HSE06 + one-dimensional multiphonon theory predicts that a S_O center in m-HfO2 (3-fold Hf-coordinated O site, mean distance 2.08 Å, total magnetic moment 1 μB for q = +3 and 0 μB for q = +2) (remark: it has rearranged away from the named sites; one charge is never the lowest (negative U); the host also self-traps holes; the repulsion is overstated; such values missed their lab check badly, and real capture can be far faster) has a hole capture cross-section σ_p at 300 K via direct multiphonon emission, defect charge q = +2 before capture of 7.7e-23 cm², a hole capture cross-section σ_p at 150 K via direct multiphonon emission, defect charge q = +2 before capture of 2.1e-24 cm², a hole capture cross-section σ_p at 450 K via direct multiphonon emission, defect charge q = +2 before capture of 4.1e-22 cm², a hole trapping coefficient at 300 K via direct multiphonon emission, trap charge state +2 prior to capture of 5.1e-16 cm³/s and an activation energy of the hole capture cross section near 300 K for charge state +2 of 0.12 eV.

transition-state theory on optB88-vdW//r2SCAN+rVV10 gives the reaction O-H* + Ru(tmm)(CO)3 → O-Ru(CO)3(tmm·H)* (Ru(tmm)(CO)3 = tricarbonyl(trimethylenemethane)ruthenium) at a full inhibitor layer of 2,2,6,6-tetramethyl-3,5-heptanedione (enol) (bound by Hthd + OH* → C11H19O2* + H2O; 1.4 per nm²) on OH-terminated amorphous SiO2 (4.1 OH nm⁻²) (at a gas pressure of 10 Pa, in a 1.45 nm² simulation cell) (remark: not checked against measurements; an unconfirmed saddle; one patch of a glass that a learned potential made; the product can fall back, so it assumes a further step that takes 1 s; the reference layer relaxed to a lower form; the slab has a lower form; with estimated vibrations) a base-10 logarithm of the per-site net rate in s⁻¹ at 150 °C, assuming no competing reactions of -19.4, a base-10 logarithm of the per-site net rate in s⁻¹ at 250 °C, assuming no competing reactions of -18.4 and a base-10 logarithm of the per-site net rate in s⁻¹ at 350 °C, assuming no competing reactions of -17.8.

r2SCAN+rVV10 predicts that a restructured amorphous Si3N4 surface bearing NH2 and NH following uptake of 1.7 HF per nm² (in-plane supercell area: 1.16 nm2) (remark: a rebuilt layer, which a real surface needn't reach; from a provisional projection; one patch of a glass that a learned potential made) has a bond-averaged H-N ICOHP for added H atoms with N coordination number 1 of -8.87 eV and an average H–N ICOBI of added H atoms coordinated to 1 N of 0.87.

transition-state theory on r2SCAN+rVV10 (no better than guessing on published processes) gives the initial uptake of Mo(C6H6)2 after the inhibitor bis(dimethylamino)dimethylsilane (100 Pa; a layer with a one-molecule gap in each cell wherever it stays) on bare Mo(110) surface relative to amorphous SiO2 with 4.1 OH nm⁻² (precursor supplied at 10 Pa) (remark: this method missed its lab check on sticking probabilities; first steps on ideal surfaces, not a film's selectivity; one patch of a glass that a learned potential made; the slab has a lower form; this approach missed its lab check on selectivity; uptake on Mo(110) may be too high; uptake on SiO2 is rough) a log10 of the ratio of the uptake rate on Mo(110) to that on SiO2 at 150 °C of 19.6 and a log10 of the ratio of the uptake rate on Mo(110) to that on SiO2 at 250 °C of 16.8.